crystal; space group; case; functional; remark; computed band gap [eV]; measured
Ba2SnMnO6; Fm-3m, #225; -; HISS; not the ground state; 2.10; -
ordered In0.25Al0.75P; Pmm2, #25; -; HISS; -; 2.46; -
ZrIrCu; Cmcm; at 5 GPa; r²SCAN; -; 0.00; -
TaNbN2; Pmm2; -; HSE12s; -; 0.00; -
NbPtAl; F-43m, #216; -; HSE12; -; 0.91; -
Si6CSn2Ge3; C2; +1.6% biaxial strain in the (001) plane; HISS; -; 0.74; -
Ge5Si3; Cm; -1% biaxial strain in the (010) plane; B3LYP+SOC; -; 1.28; -
TaPdAl; I4mm, #107; -; HSE03; -; 0.00; -
Zr5Ru3; P4/mmm, #123; -1.5% uniaxial strain along [110]; HSE; -; 0.00; -
Ti2SiC; P4/mmm, #123; +1% uniaxial strain along [100], other dimensions held; GGA-PBEsol; -; 0.00; -
ReRhCoSi; F-43m, #216; on the lattice of MnRhCoSi; HSE; -; 0.00; -
KBrCl2; R-3m, #166; -; r2SCAN+rVV10; -; 2.64; -
Pb3SnS2Se2; R-3m; -; r²SCAN; -; 0.34; -
Hg3BeSe2Te2; Pmm2, #25; -; HSEsol; -; 0.48; -
Sr2IrCuN2; Pmmm, #47; -; EV93; -; 0.00; -
ZrSn3S7Se; R3m, #160; on the lattice of TiSn3S7Se; LDA; -; 0.32; -
Al2NP; Pmc21, #26; at 12 GPa; LDA; -; 0.60; -
zinc-blende BeS; F-43m, #216; -1% uniaxial strain along [110]; GGA-PBEsol; -; 2.82; unstrained BeS (F-43m): band gap 5.5 eV
Cs2FeCdC6N6; Fm-3m, #225; at 2 GPa; r²SCAN; -; 4.80; -
PtZn2Au; P4/mmm, #123; -; GGA-PBEsol; -; 0.00; -
Cs3AgTe; P63/m, #176; -; HSE12s; -; 0.00; -
ottemannite Sn2S3; Pnma; -; DD-RSH-CAM+SOC; -; 1.34; band gap 1.09 eV
Ti4AuIn3; P4/mmm, #123; on the lattice of Zr4AuIn3; HSE; -; 0.00; -
MgZn5Te6; P3m1, #156; +1.6% biaxial strain in the (10-10) plane; GGA-PBEsol; -; 1.08; -